According to r2SCAN+rVV10, MgNiAl6V8O32 in #146 has a volume of 12.3 Å³ per atom.